Calculated properties

| compound | symmetry | case | theory | remark | result |
|---|---|---|---|---|---|
| diamond cubic Si | Fd-3m | K on Si's site, neutral, 1 unpaired electron, K relaxed off the site, 1e20 defects/cm³ | PBEsol (partly with r²SCAN force constants) + T-matrix and Boltzmann transport | the same calculation in r2SCAN missed its lab check; leaves out scattering by the defect's spin or reorientation; from a small supercell, whose images affect the defect strongly; rough, as an atom is too loosely held to be harmonic; rough, as it relaxed to another structure than r2SCAN's; that move may be an artifact of one k-point; sensitive to a small gap between the defect's levels | mean defect-induced phonon scattering rate at 1 THz 1.8 ns⁻¹; mean defect-induced phonon scattering rate at 1.5 THz 51 ns⁻¹; mean defect-induced phonon scattering rate at 2 THz 370 ns⁻¹; mean defect-induced phonon scattering rate at 3 THz 170 ns⁻¹; mean defect-induced phonon scattering rate at 4 THz 180 ns⁻¹; mean defect-induced phonon scattering rate at 6 THz 180 ns⁻¹ |
| monoclinic hafnium(IV) oxide | - | pair made of a silicon substitutional on hafnium and a calcium substitutional on hafnium, charge -2, atom: Ca with 7 O at 2.18 to 2.42 Å, part of the defect | HSE06 ΔSCF on r²SCAN geometries | such values missed their lab check, which had only other elements | Ca 2p XPS chemical shift vs. Ca on the Hf site (q = -2) 0.53 eV |
| amorphous Ga-Zn mixed oxide with a molar Ga-to-Zn ratio of 2:1 | - | Ga atom (neighbours O at 1.81, 1.88, 1.88 and 1.89 Å; nearest metal Ga at 2.88 Å; 2.05 Å from the defect) at an O vacancy (charge +1; the missing O was bonded to 2 Ga and 2 Zn; nearest metals Zn at 1.8 Å, Zn at 1.8 Å, Ga at 2.1 Å, Ga at 2.4 Å and Ga at 3.5 Å) | HSE06 on r²SCAN geometries | a learned potential made the glass; this form is never the stable one in HSE06 | s-channel spin population in the atom's projector augmented-wave sphere 0.003 electrons; atomic p spin population (PAW sphere) 0.002 electrons; on-site d spin population (PAW sphere) 0.005 electrons |
| gaseous Sn(NHMe)4 | - | name: tetrakis(methylamido)tin | binary-encounter-Bethe (BEB) theory on G0W0 levels//ωB97X-D3(BJ) | not checked against measurements | electron-impact total ionization cross section (TICS) at 10 eV 0.668 Å²; electron-impact total ionization cross section (TICS) at 12 eV 1.95 Å²; electron-impact total ionization cross section (TICS) at 15 eV 4.64 Å²; electron-impact total ionization cross section (TICS) at 20 eV 10.7 Å²; electron-impact total ionization cross section (TICS) at 30 eV 19.2 Å²; electron-impact total ionization cross section (TICS) at 50 eV 26.1 Å² |
| CH2C(CH)CH2 on Al/Cu-terminated η2-CuAl(001) (axis setting b < c < a) | - | - | r²SCAN+rVV10//rev-vdW-DF2 | the same calculation in rev-vdW-DF2 missed its lab check | formation energy referenced to gas-phase CH4 and H2 3.88 eV |
| a shorted capacitor of wurtzite Zn0.67Mg0.33O (0001) between Al-ended RuAl(001) electrodes | - | 8 cation planes thick, ordered alloy with zigzag chains of the rarer cation, CsCl-type RuAl strained to fit the film, abrupt single-domain model, planes counted from the interface that the polarization points away from | r²SCAN+rVV10 | not checked against measurements; the electrode is strained by up to 5.9% | local cation–anion polar displacement normal to the interface at cation plane 7 0.56 Å; local cation–anion polar displacement normal to the interface at cation plane 8 0.58 Å |
| reaction Cu(iPr-amd)* → Cu(CH3CH(CH2)NC(CH3)NCH(CH3)CH3)* + H* on Al-terminated θ-CuAl2(001) precovered with 2.7 CH3CH(CH2)CH3 per nm² | - | 1.83 nm² cell, iPr-amd: N,N'-diisopropylacetamidinate | optB88-vdW//rev-vdW-DF2 | the same calculation in rev-vdW-DF2 missed its lab check on clean surfaces' barriers; the surface itself rearranges; counts from the reactant's rearranged layer; the search may have missed a lower arrangement of the layer | TS energy vs. gas-phase reactant -2.87 eV; coverage-induced shift of the transition-state energy from its clean-surface value, both relative to the gas phase 0.06 eV |
| TaN | P-6m2 | Ar migration by the interstitial mechanism, at rest Ar takes a site of N and pushes that atom out, in the fastest direction, along [001] | r²SCAN + harmonic transition-state theory | not checked against measurements; the small cell strains the interstitial, raising its energy; a lower, broken-up form of the interstitial isn't counted; the small cell strains the saddle, raising its energy; a lower path may have been missed; most of the impurity would be trapped at vacancies, so a measured diffusivity would be lower; reaching this path from the most stable site may cost more | log10 diffusivity (m²/s, T = 100 °C) -43.8; log10 diffusivity (m²/s, T = 400 °C) -27.4; log10 diffusivity (m²/s, T = 800 °C) -19.8; apparent activation energy of the diffusion coefficient at 400 °C 2.72 eV; base-10 logarithm of the Arrhenius prefactor for diffusion in m²/s at 400 °C -7.0 |
| Ti_Mo at the (114)[1-10] symmetric tilt grain boundary in C11b MoSi2 | - | Mo-site substitution at the loosest site, GB area per solute 0.81 nm² | r2SCAN meta-GGA | not checked against measurements | segregation energy relative to a substitutional site in bulk MoSi2 (negative = favorable segregation) -0.36 eV |
| Ge(100) 2×1 with both atoms of every dimer bearing one H | - | etch step I(g) → I (on its neighbour Ge), with the surface's Ge-Ge (the named bond) parted, and Ge-H formed (the first reaction of I• near the Ge-Ge dimer bond of (*Ge)2(*GeH)GeI), 1.28 nm² supercell | r²SCAN+rVV10 | its electronic state is in doubt | length of the newly formed Ge-I bond in the product 2.55 Å |
| corundum (aluminum(III) oxide) | - | tungsten substitutional on aluminum, spin magnetic moments of 2 and 3 μB in charge states +1 and 0, respectively | r2SCAN meta-GGA | a lower state was found; such barriers missed their lab check, and real ones can be far lower | ΔE_b for electron capture, q = +1 (classical, from potential energy curves along the configuration coordinate) 1.45 eV; E_b (Marcus), electron capture, q = +1 1.46 eV; classical barrier to hole trapping by the defect in charge state 0, from configuration-coordinate curves 1.55 eV; Marcus barrier for hole capture in charge state 0 1.44 eV |
| amorphous In-Zn mixed oxide with a molar In-to-Zn ratio of 5:1 | - | O atom (bonded to 4 In at 2.18 to 2.45 Å), defect-free quenched configuration #5 | HSE06 on r²SCAN geometries | such values missed their lab check; a learned potential made the glass; the sign means little, as η is near 1 | ¹⁷O C_Q -2.87 MHz |
| clean Ti(0001) surface | - | surface Ti atom (bonded to 9 Ti, and to S of the adsorbate; 0.2 Å above the adsorbate-free surface's top heavy atom; one of 2 alike) beside reacted EtSH (split into C2H5S (on Ti) and H (on Ti)), coverage = 0.84/nm2 | PBEsol ΔSCF on r²SCAN+rVV10 geometries | its lab check passed, but had no case like this; other products may be lower | E_B(Ti 2p3/2) (E_F = 0, calibrated to one experimental line) 453.84 eV; ΔBE(Ti 2p3/2) vs. the substrate peak 0.11 eV |
| wurtzite ZnO(10-10) hydroxylated to 3.0 terminal and 3.0 bridging OH plus 3.0 adsorbed H2O per nm² | - | N atom (in C8H25HfN4; bonded to 2 C and Hf; one of 3 alike) of reacted Hf(NMe2)4 (turned into C8H25HfN4 (with H from the slab, on O)), coverage = 0.75/nm2 | r²SCAN+rVV10 | other products may be lower | shortest N–C bond length 1.44 Å; longest N-C bond distance 1.45 Å; interatomic distance between bonded N and Hf atoms 2.04 Å; vertical offset Δz from the highest non-H atom of the pre-adsorption surface 2.9 Å |
| HfZrO4 | Pc | Y on Hf's site next to interstitial H, polar orthorhombic phase, Hf and Zr in alternate (001) planes, charge -1, spin 1/2, about C1 symmetry, nucleus: Hf with 7 O at 2.06 to 2.20 Å, 3.38 Å from the atom with the most spin | PBEsol on HSE06 geometries | hardly checked against measurements for such a metal; this charge is never the stable one; the isotropic part lacks core polarization | isotropic hyperfine coupling constant of ¹⁷⁷Hf -3.97 MHz; dipolar ¹⁷⁷Hf hyperfine coupling constant T (A∥ = a_iso + 2T) 1.89 MHz |
| OH-terminated α-cristobalite SiO2(101) with 4.9 single Si-OH groups per nm² | - | band of the O-H stretch of weakly hydrogen-bonded OH bonded to Si (one mode per cell) at the reacting site after the step O-Mo(NMe2)3* → O-MoH(NMe2)2* + MeN=CH2 (earlier: Mo(NMe2)4 binds at O-H and loses NMe2 as HNMe2), 1.6 nm² surface cell | DFT (PBEsol) | the product may have lower forms | average length of the bonds undergoing the stretching vibration 1.006 Å |
| otherwise clean GaN(10-10) | - | reaction H* + H* → H2(g) (recombinative desorption) at two bonded surface atoms (In-H and N-H), 1.32 nm² cell | rev-vdW-DF2//r²SCAN+rVV10 | not checked against measurements | reaction energy ΔE_r to the isolated products 2.05 eV |
| the sublimation Cu3(C5BrF6N2)3(s) → Cu3(C5BrF6N2)3(g) (C5BrF6N2 has SMILES FC(F)(F)c1n[n-]c(C(F)(F)F)c1Br) | - | molecular crystal, space group P21/c, 8 formula units per primitive cell, an ordered model of a disordered crystal | r²SCAN-D4//rev-vdW-DF2 | the same calculation in rev-vdW-DF2 missed its lab check on differences between like compounds | electronic sublimation energy (no vibrational corrections) 185.4 kJ/mol; approximate solid-to-gas enthalpy change at 298 K (static energy change − 2RT) 180.4 kJ/mol; D4 dispersion contribution to the static sublimation energy 118.7 kJ/mol |
| β-Si3N4(0001) functionalized with NH2 at 6.0/nm² and NH at 6.0/nm² | - | band of the symmetric Si-N stretch of NH bonded to two Si (mixed with the antisymmetric Si-O stretch of O bonded to C and Si; the lower in wavenumber of 2 such; one mode per cell) at the reacting site after the step N-H* + Si(nPr)(OMe)3 → N-Si(nPr)(OMe)2* + MeOH, 1.5 nm² surface cell | DFT (PBEsol) | not checked against measurements; the product may have lower forms | infrared intensity per cell for polarization perpendicular to the surface 9.5 km/mol |
| gaseous Nb(tBu)Cl4⁻ | - | doublet, anion of: (tert-butyl)tetrachloroniobium | ωB97X-D3(BJ) | - | largest chlorine–niobium–chlorine bond angle 172 ° |
| the gas-phase abstraction Ru(cod)(CO)3 + Cl → Ru(cyclo[CH2CH2CHCHCH2CHCHCH])(CO)3 + HCl | - | cod: 1,5-cyclooctadiene | PBE0-D3(BJ)//ωB97X-D3(BJ) | the same calculation in ωB97M-V missed its lab check on activation energies | enthalpic barrier at 298 K from infinitely separated reactants along the doublet reaction path -71.1 kJ/mol |
| Hf at the Σ5 (210)[001] symmetric tilt grain boundary in fcc Cu | - | one solute atom per 0.86 nm² | DFT (PBEsol) | only its sign in r2SCAN was checked against measurements | Rice-Wang ΔW_sep per solute, most favorable free-surface site on either side of the fracture (< 0 embrittling) 0.57 eV |
| 2×1 reconstruction of clean Si0.5Ge0.5(001) | - | band of the twist of SiH2 bonded to two Si (mixed with the wag of SiH2 bonded to two Si; rock of SiH3 bonded to Si; one mode per cell) at the reacting site after the step Si2H6(g) → Si2H5* + H* (at the two atoms of one dimer (bare Si and bare Si)), 2.5 nm² surface cell | rev-vdW-DF2 | not checked against measurements; the product may have lower forms | infrared intensity per cell for polarization perpendicular to the surface 7.6 km/mol |
| tetragonal ordered Ga0.5Al0.5Sb | P-4m2 | carbon substitutional on aluminum, atomically ordered alloy | r²SCAN+rVV10 with HSE06 band edges | such peaks were too low in GaN; this method missed its lab check on levels | luminescence band maximum for radiative capture of a hole by the defect with charge 0 0.59 eV |